Computed values

We ran r2SCAN+rVV10 on the (100) surface of C2H3CuN4S in P21/c, monoclinic (top layer H (out of CH), then C (out of CH) and 2 H, from the bulk band edges) and found that its E_vac − E_CBM is 1.21 eV.

When a neutral V_Sr center in Ge3 Sr5 in I4/mcm, tetragonal (4c position, (x, y, z) = (0, 0, 0), strontium-rich environment) is calculated with DFT-r2SCAN, the formation enthalpy is 1.57 eV.

We ran r2SCAN+U+rVV10 on the (133) surface of Cl6 Cs1 W1 in C2/c, monoclinic (top layer 2 Cl (out of Cl6 Cs1 W1), then CsWCl4 (out of Cl6 Cs1 W1) and Cl6 Cs1 W1, from the bulk band edges) and found that its E_vac − E_CBM is 5.46 eV.

When the (100) surface of CuAs2O6 in C2/c (ending in half a plane of Cu over O, from the bulk band edges) is calculated with DFT-r2SCAN, the ionization energy is 6.31 eV.

When a V_O center in cubic ZrW2O8 in P213, cubic (4a position with (x, y, z) = (0.48, 0.48, 0.48)) is calculated with DFT-HSE06 (remark: further charges may be stable), the (+/2+) defect level above the top of the valence band is 3.77 eV, the (+/2+) defect level below the bottom of the conduction band is 1.42 eV, the (0/+) defect level above the top of the valence band is 4.22 eV and the donor ionization energy (0/+) is 0.96 eV.

When the (11-20) surface of H7 Mg3 Re1 in P63/mmc, hexagonal (top layer a half layer of H, then Mg3ReH3, from the bulk band edges) is calculated with DFT-r2SCAN, the E_vac − E_CBM is 2.09 eV.

When a V_Al center in ordered Ga0.75Al0.25Sb in P-43m, cubic (under the most favorable growth conditions for the defect) is calculated with r2SCAN+rVV10 with HSE06 band edges (remark: further charges may be stable), the formation energy with the Fermi level at midgap is 1.82 eV.

When CrPSe3 in P21/m is calculated with r2SCAN+rVV10, the magnetization is 0.31 T.

When the (010) surface of Ca1 Sn1 in Cmcm, orthorhombic (top layer Ca, then Sn) is calculated with DFT-r2SCAN, the vertical relaxation of surface calcium (negative towards the centre of the slab) is -0.13 angstrom.

When the (0001) surface of Ag2 Al7 Sr3 in R-3m, rhombohedral (top layer Al, then Sr) is calculated with DFT-r2SCAN, the work function is 3.26 eV.

When a Ni_Li center in Li1 Nb3 O8 in Cmcm, orthorhombic (under the most favorable growth conditions for the defect) is calculated with r2SCAN with HSE06 band edges (remark: further charges may be stable), the formation energy in the +3 charge state with the Fermi level at the valence band maximum is -4.34 eV, the formation energy in the +2 charge state with the Fermi level at the valence band maximum is -3.68 eV, the formation energy in the +1 charge state with the Fermi level at the valence band maximum is -2.42 eV, the formation energy in the 0 charge state with the Fermi level at the valence band maximum is 0.90 eV and the formation energy in the -1 charge state with the Fermi level at the valence band maximum is 5.74 eV.

We ran r2SCAN with HSE06 band edges on C on Ge's site in half-Heusler TiPtGe in F-43m (in the growth that favours it most) (remark: further charges may be stable) and found that its formation energy in the +1 charge state with the Fermi level at the valence band maximum is 4.49 eV, its formation energy in the 0 charge state with the Fermi level at the valence band maximum is 4.44 eV, its formation energy in the -2 charge state with the Fermi level at the valence band maximum is 7.13 eV, its formation energy in the -3 charge state with the Fermi level at the valence band maximum is 8.14 eV and its formation energy in the -4 charge state with the Fermi level at the valence band maximum is 9.35 eV.

We ran r2SCAN with HSE06 band edges on Al4 Ba1 O7 in Pnma, orthorhombic (remark: only lower bounds) and found that its depth of the n-type pinning level below EC is -0.05 eV.

We ran DFT-HSE06 on a Fe_Al center in 2H-AlN and found that its 300 K emission peak width (FWHM) for capture of a VBM hole by the -1 charge state is 0.59 eV.

We ran DFT-r2SCAN on the (121) surface of Al1 S3 Y1 in Pnma, orthorhombic (top layer S (out of 3 S), then 2 S (out of 3 S) and S, from the bulk band edges) and found that its E_vac − E_CBM is 3.53 eV.

We ran DFT-r2SCAN on the (010) surface of olivine Mn2GeS4 (top layer S, then Mn and, on the other side, top layer MnGeS2, then S) and found that its mean E_surf is 0.71 J/m2, its energy of the lowest unoccupied surface state below the CBM is 0.70 eV and its isotropic part of the mean tensile surface stress is 0.5 N/m.

We ran DFT-r2SCAN on the (100) surface of Cu1 Ho1 S2 in Pnma, orthorhombic (top layer CuS, then Ho) and found that its vertical relaxation of surface copper (negative towards the centre of the slab) is -0.93 angstrom and its vertical relaxation of surface sulfur (negative towards the centre of the slab) is 0.24 angstrom.

When the (110) surface of Li4 O4 Pb1 in Cmcm, orthorhombic (top layer Li, then 2 Li) is calculated with DFT-r2SCAN, the azimuthally averaged tensile surface stress is 0.6 N/m.

When As on S's site in Sr2P2S6 in P21/c (site 4e at 0.28 0.69 0.96) is calculated with r2SCAN with HSE06 band edges, the (+/2+) defect level above the top of the valence band is 0.45 eV, the (+/2+) defect level below the bottom of the conduction band is 3.82 eV, the (0/+) defect level above the top of the valence band is 1.38 eV, the donor ionization energy (0/+) is 2.89 eV, the acceptor ionization energy (-/0) is 1.92 eV and the (-/0) defect level below the bottom of the conduction band is 2.35 eV.

When interstitial W in ScWN3 in P21/m is calculated with r2SCAN with HSE06 band edges (remark: further charges may be stable), the 300 K emission peak width (FWHM) for capture of a VBM hole by the +3 charge state is 0.46 eV.

When a V_K center in K1 O2 Sc1 in R-3m, rhombohedral is calculated with r2SCAN with HSE06 band edges (remark: further charges may be stable), the zero-phonon line for electron capture in charge state 0 is 4.57 eV, the lattice relaxation energy for electron capture by the 0 charge state is 1.08 eV, the mean energy of the phonons coupled to electron capture by a center of charge 0 is 57 meV, the lower bound on the Huang–Rhys factor S for electron capture in charge state 0 is 18.9, the classical barrier for electron capture by multiphonon emission at a center of charge 0 is 2.80 eV and the PL band maximum ħω_max for radiative capture of a CBM electron in charge state 0 is 3.48 eV.

We ran DFT-r2SCAN on the (100) surface of YbCd in Pm-3m (ending in half a plane of Cd over Yb) and found that its surface energy is 1.05 J/m2.

We ran DFT-HSE06 on the (100) surface of ordered Ba2Ge0.5Si0.5S4 in Pmc21, orthorhombic (top layer S, then Ba2SiS2, from the bulk band edges) and found that its E_vac − E_CBM is 2.71 eV.

When the (331) surface of pyrochlore Ho2Sn2O7 (top layer O, then O and Ho3SnO4 and, on the other side, top layer 2 O, then O) is calculated with DFT-r2SCAN, the mean E_surf is 1.62 J/m2 and the isotropic part of the mean tensile surface stress is 2.0 N/m.

We ran DFT-HSE06 on the (001) surface of P6 Sb4 Se18 in P21/c, monoclinic (top layer Se, then Se, from the bulk band edges) and found that its E_vac − E_CBM is 4.01 eV.

We ran r2SCAN+rVV10 on the (10-1) surface of As3 Bi4 S1 in Pm, monoclinic (top layer 2 Bi, then 2 As) and found that its work function is 3.99 eV.

When Sc_Hf-Si_Hf in ferroelectric orthorhombic HfO2 is calculated with PBE0 (remark: the host may rearrange around Sc_Hf–Si_Hf(+1); the host may rearrange around Sc_Hf–Si_Hf(+2)), the (+/2+) defect level above the top of the valence band is 0.88 eV.

We ran DFT-r2SCAN on the (11-20) surface of B12 Br1 Cs3 H12 in R-3m, rhombohedral (top layer a half layer of Cs, then 2 H) and found that its energy of occupied surface states above the valence band maximum is 0.14 eV and its azimuthally averaged tensile surface stress is 0.0 N/m.

When the (01-1) surface of AgAuF5 in P-1 (ending in F over F and AgAuF, from the bulk band edges) is calculated with DFT-HSE06, the ionization energy is 9.24 eV.

We ran DFT-r2SCAN on the (010) surface of As4 Ca5 P4 in C2/m, monoclinic (top layer Ca, then CaAs2, from the bulk band edges) and found that its ionization energy is 3.80 eV.

When the (20-1) surface of F4 V1 in P21/c, monoclinic (top layer F, then F, F, V and F, from the bulk band edges) is calculated with r2SCAN+U+rVV10, the E_vac − E_CBM is 6.83 eV.

We ran r2SCAN+rVV10 on the (110) surface of Ba4P2O in Cmce (ending in Ba over Ba and P, from the bulk band edges) and found that its ionization energy is 2.47 eV.